Calculated properties

Within r2SCAN meta-GGA, MnMgAc2S5 [Cmc21] is found to have a Néel temperature TN of 42 K, a MFA critical temperature Tc of 216 K, an asymptotic Curie temperature of -225 K, a magnon energy bandwidth of 23 meV, a maximum magnon velocity of 15 km s⁻¹ and a slowest spin-wave velocity vsw of 0.85 km s⁻¹.
Dy5Tl3 [P63/mcm] was studied in r2SCAN meta-GGA, where its ħω_p (intraband, unscreened) equals 1.75 eV, its minimum principal-axis bare plasma energy ħω_p,min equals 1.60 eV, its ħω of the lowest plasmon equals 12.69 eV, its solar absorptance αs (opaque) equals 48 %, its luminous transmittance T_lum for a 10 nm thin film equals 29 % and its hyperbolic bandwidth equals 0.00 eV.
Within r2SCAN+U, Mn2Cr(PO4)3 [C2/c] is found to have an abs(CQ) for Cr of 13.5 MHz and a maximum chromium nuclear quadrupole resonance (NQR) frequency of 7.10 MHz.
InSbF4 [P21/c] was studied in r2SCAN+rVV10, where its second-order elastic constant C46 equals -3.5 GPa.